Simulation summary

When a (100)-oriented surface of CaMgIn in P4/nmm (13.4 Å slab) is calculated with DFT-r2SCAN, the surface formation energy is 0.79 J m-2. We ran DFT-PBEsol on the (001) surface of CaAg4P2 in P42/mnm (4.1 Å film) and found that its surface formation energy is 0.85 J m-2. We ran DFT-PBEsol on a (001)-oriented surface of Ni4Au3 in I4/mmm (12.1 Å slab) and found that its surface formation energy is 1.11 J m-2. When a (100)-oriented surface of RbKSb2S4 in C2 (11.4 Å slab) is calculated with DFT-HSE06, the surface formation energy is 0.22 J m-2. When a (11-20)-oriented surface of AuAg in P-6m2 (8.6 Å slab) is calculated with WC (remark: doubtful: it includes the strain energy of another functional's geometry), the surface formation energy is 1.33 J m-2. When a (100)-oriented surface of Pt4NiGa in Cmmm (7.8 Å slab) is calculated with PET-OMat-S (machine-learned potential), the surface formation energy is 1.79 J m-2. When a (010)-oriented surface of La3Co2Ga3 in C2/m (6.5 Å slab) is calculated with DFT-HSE06 (remark: doubtful: it includes the strain energy of another functional's geometry), the surface formation energy is 1.29 J m-2. We ran DFT-PBEsol on a (110)-oriented surface of NbRhCuIn in F-43m (8.9 Å slab) and found that its surface formation energy is 1.82 J m-2. We ran BLYP on a (11-20)-oriented surface of NiSnSb2 in P3m1 (8.2 Å slab) and found that its surface formation energy is 0.12 J m-2. We ran rVV10 on a (10-10)-oriented surface of Pt8Ag in P-31m (8.3 Å slab) (remark: doubtful: it includes the strain energy of another functional's geometry) and found that its surface formation energy is 2.13 J m-2. We ran DFT-HSE06 on a (100)-oriented surface of La3B4 in Immm (4.8 Å slab) (remark: doubtful: it includes the strain energy of another functional's geometry) and found that its surface formation energy is 1.41 J m-2. When a (101)-oriented surface of Fe5AlSi4 in P4/mmm (10.8 Å slab) is calculated with MACE-MPA-0 (machine-learned potential), the surface formation energy is 2.50 J m-2. When a (010)-oriented surface of TiTaMo4 in Cmmm (19.1 Å slab) is calculated with rev-vdW-DF2 (remark: doubtful: it includes the strain energy of another functional's geometry), the surface formation energy is 4.12 J m-2. When the (010) surface of Ag2CuAl4 in Imm2 (5.8 Å film) is calculated with DFT-HSE06 (remark: doubtful: it includes the strain energy of another functional's geometry), the surface formation energy is 1.05 J m-2. When a (10-10)-oriented surface of WCr2 in P6_3/mmc (8.2 Å slab) is calculated with r2SCAN+rVV10, the surface formation energy is 3.77 J m-2. We ran DFT-PBEsol on the (110) surface of Y4ZnAl3 in P4/mmm (5.0 Å film) and found that its surface formation energy is 1.18 J m-2. When the (10-11) surface of TiAg2 in P6/mmm (8.9 Å film) is calculated with DFT-PBEsol, the surface formation energy is 1.49 J m-2. We ran r2SCAN+rVV10 on a (101)-oriented surface of Sc3Ru2Co in P4/mmm (11.9 Å slab) (remark: doubtful: it includes the strain energy of another functional's geometry) and found that its surface formation energy is 2.51 J m-2. We ran DFT-PBEsol on a (110)-oriented surface of TiPt2Al in P4/mmm (8.0 Å slab) and found that its surface formation energy is 1.98 J m-2. We ran DFT-HSE06 on a (110)-oriented surface of TiVO4 in Pmma (4.0 Å slab) (remark: doubtful: it includes the strain energy of another functional's geometry) and found that its surface formation energy is 1.46 J m-2. When a (11-20)-oriented surface of Ti4AlC2S in P-6m2 (4.7 Å slab) is calculated with PET-MAD-S 1.6 (machine-learned potential), the surface formation energy is 2.51 J m-2. We ran PET-OMAD-S (machine-learned potential) on the (110) surface of CaAg2In in Fm-3m (4.9 Å film) and found that its surface formation energy is 0.62 J m-2. When a (010)-oriented surface of Mn2Fe3Al3 in Immm (3.9 Å slab) is calculated with DFT-r2SCAN (remark: doubtful: it includes the strain energy of another functional's geometry), the surface formation energy is 1.87 J m-2. We ran r2SCAN+SOC on a (100)-oriented surface of Pd5Sn in Cmmm (8.0 Å slab) (remark: doubtful: it includes the strain energy of another functional's geometry) and found that its surface formation energy is 1.48 J m-2.